Computed values

Interstitial Ru in rhombohedral BaTiO3 (space group R3m) was studied in DD-RSH-CAM, where its Ru–O nearest-neighbour bond length for charge +6 equals 1.74 angstrom, its Ru–O nearest-neighbour bond length for charge +4 equals 1.88 angstrom, its Ru–O nearest-neighbour bond length for charge +3 equals 1.92 angstrom, its Ru–O nearest-neighbour bond length for charge +2 equals 2.01 angstrom, its Ru–O nearest-neighbour bond length for charge +1 equals 2.05 angstrom and its Ru–O nearest-neighbour bond length for charge 0 equals 2.06 angstrom.
Within LAK on r²SCAN geometries, an O atom (of a hydroxyl; neighbours Ga at 1.91 Å (which has 4 O), Ga at 1.98 Å (4 O); H at 0.988 Å; 0.99 Å from the defect) at interstitial H (charge -1; as a hydroxyl; nearest metals Ga at 2.5 Å, Ga at 2.5 Å, Ga at 2.7 Å, Ga at 2.9 Å and Zn at 2.9 Å) in amorphous In-Ga-Zn oxide (In:Ga:Zn = 1:4:1) (remark: such values missed their lab check; a learned potential made the glass; metals trap two of the electrons, and in HSE06 such forms are almost never as stable as charge +1; includes a lasting rearrangement of the glass) is found to have a ¹⁷O QCC (C_Q) of 7.03 MHz and a quadrupolar asymmetry of 0.62.
the bond scission of adsorbed C2H5 that gives CH3CH* and H* on rhodium (100) was studied in optB88-vdW//rev-vdW-DF2 (remark: the same calculation in rev-vdW-DF2 missed its lab check), where its Ea from the adsorbed reactant equals 0.30 eV.
the gas-phase reaction V(N(CH3)2)4 + N2H4 → V(N(CH3)2)3(NH2NH) + HN(CH3)2 was studied in ωB97X-D3(BJ), where its R_V–N (reacting bond in reactant 1) equals 1.85 angstrom, its first-reactant Mayer bond order for the V–N bond that undergoes reaction equals 0.95, its V partial charge in the first reactant (Hirshfeld scheme) equals 0.43 e, its second reactant's reacting H–N bond length equals 1.02 angstrom and its Mayer bond order of the reacting H-N bond in the second reactant equals 0.99.
Within HSE06 hybrid DFT, the La-vacancy pair (La_Zr–V_O) in ordered Hf0.5Zr0.5O2 (space group Pc) (polar orthorhombic phase, Hf and Zr in alternate (001) planes, charge 0, spin 1/2, on the O site with 1 Hf and 2 Zr at a mean 2.11 Å, about C1 symmetry, nucleus: Hf with 6 O at 2.04 to 2.20 Å, with the most spin) is found to have a local spin population from Voronoi analysis of 0.252 electrons, an integrated s spin density inside the atomic PAW sphere of 0.005 electrons, an integrated p spin density inside the atomic PAW sphere of 0.007 electrons and a d-orbital spin population in the atom's PAW sphere of 0.111 electrons.
the second transition state in the aqueous cleavage of the Si-N bond of Si(NHSiH3)(NH2)2-NHSiH3 (a cluster model of silicon nitride) by F⁻ with NH4⁺ (3 further explicit waters, etchant at 1 mol/L, its parts already together, associative path; at this point: H transfer) was studied in ωB97M-V/SMD//B3LYP-D4, where its Wiberg index of the scissile Si–N bond to the leaving group equals 0.50, its central Si atomic charge (IAO) equals 1.73 e and its IAO charge on the leaving N equals -1.06 e.
Within HSE06 on r²SCAN geometries, an O atom (bonded to 3 In; 3.18 Å from the defect) at interstitial H (charge -1; as H on metal; nearest metals Zn at 1.7 Å, In at 1.8 Å, Ga at 2.8 Å, In at 3.3 Å and In at 3.4 Å) in amorphous indium gallium zinc oxide with an atomic ratio of In:Ga:Zn = 4:1:1 (remark: such values missed their lab check; a learned potential made the glass; usually not the lowest form at this charge) is found to have a ¹⁷O QCC (C_Q) of 5.81 MHz.
A C atom (bonded to 3 H and C; one of 2 alike) of intact adsorbed acetone on hydroxylated monoclinic ZrO2(-111) surface (4.5 bridging OH/nm²) (adsorption density 0.75 nm⁻²) was studied in r²SCAN on r²SCAN+rVV10 geometries (remark: a bond of the surface opens), where its ground-state Bader charge of C equals -0.03 e, its Bader charge of C with the core hole (hole charge included) equals -1.07 e, its adsorbate's uptake of Bader electrons in response to core ionisation (overstates the charge transfer) equals 0.20 and its initial-state ΔBE(C 1s) range across like atoms (max − min) equals 0.06 eV.
breakdown of CH2CH already adsorbed on Hf/N-terminated HfN(100) into CH2* and CH* was studied in rev-vdW-DF2 (remark: not checked against measurements), where its reaction energy at infinite separation of the adsorbed species equals 1.19 eV.
He trapped at a vacancy in Ti (space group P63/mmc) (He next to 3 Ti) was studied in r²SCAN+rVV10 on rescaled r²SCAN geometries (remark: not checked against measurements), where its vacancy trapping energy of interstitial helium neglecting zero-point energy (positive when trapping is favorable) equals 1.29 eV and its trapping energy of interstitial helium at the vacancy (positive if trapping is favourable, including r2SCAN zero-point energy) equals 1.34 eV.
Within PBEsol on r²SCAN+rVV10 geometries, an orthorhombic (Pca2_1) Hf0.5Zr0.5O2(001) ferroelectric capacitor with W(110) electrodes at zero bias (thickness 8 cation planes, ordered alloy, bcc W electrodes strained onto the film, abrupt single-domain, P with respect to cubic fluorite, top interface with its first electrode layer replaced by Ti, P directed away from the top) (remark: not checked against measurements) is found to have an out-of-plane E-field in the film (negative if depolarizing) of 4.7 MV/cm.
The recoil ejection of Ga(NH2) from the surface of GaN(10-10) with NH2 on all top-layer Ga sites and H on all top-layer N sites, one per site (COM kick to Ga(NH2) along the outward normal, E_recoil = 12.65 eV, 3 Ga-N bonds to slab, group's Ga at depth 2.47 Å from topmost atom, A_cell = 0.99 nm², T = 0 K, one run) was studied in r²SCAN molecular dynamics (remark: may be off, as the trajectory didn't conserve energy well), where its net potential-energy increase ΔEp after 144.14 fs equals 9.30 eV, its net potential-energy increase ΔEp after 202.39 fs equals 9.22 eV and its net potential-energy increase ΔEp after 263.3 fs equals 8.91 eV.